Calculated properties

HSE predicts that O-vacancy defect near the interface between GeO2 and Ge(111) (within a-GeO2, 0.6 Å beyond interface 1, first shell of 2 Ge) (remark: one site in one model; one charge is only metastable; not converged with the cell's size; this method missed its lab check) has a (+2/+1) charge transition level above the Ge VBM of -0.36 eV, a CTL (+2/+1) depth below the Ge CBM of 1.02 eV, an E_t − E_v (+2/+1), a-GeO2 of 2.96 eV, a trap depth below the conduction band of amorphous GeO2, +2/+1 transition of 2.23 eV, a (+2/0) charge transition level above the Ge VBM of -0.82 eV and a CTL (+2/0) depth below the Ge CBM of 1.49 eV. HISS gives a Ge vacancy near the interface of HfO2 on Ge(001) (1.8 Å into the Ge from interface 1, the upper (001) face of Ge against HfO2, at a site bonded to 4 Ge) (remark: one site in one model; one charge is only metastable; includes a wider rearrangement of the stack; not converged with the cell's size; the same calculation in HSE06 missed its lab check) a (+1/0) charge transition level above the Ge VBM of 2.40 eV, a (-2/-3) charge transition level above the Ge VBM of 2.53 eV, a (-2/-4) charge transition level above the Ge VBM of 1.99 eV and a (-3/-4) charge transition level above the Ge VBM of 1.44 eV.